{"compound": "Fm-3m MgO(100) on Pnma SnS(100)", "method": "r2SCAN+rVV10 with HSE06 band edges", "Ev(MgO) - Ev(SnS) [eV]": -1.81, "Ec(MgO) - Ec(SnS) [eV]": 3.65}